formula; space group; case; functional; remark; specific surface energy [J/m^2]
Sn2Al3RhY3 (10-10); P-62m, hexagonal; 12.4 Å film; r²SCAN+SOC; doubtful: it includes the strain energy of another functional's geometry; 1.07